Computed values

Task: estimate the r2SCAN+D3(BJ)-ATM+SOC result for the point defect La_{Sr} in tetragonal SrCuIn3 [I4mm] (1 of 5 replaced) (remark: doubtful: it includes the strain energy of another functional's geometry).
Answer: substitution energy -0.5 eV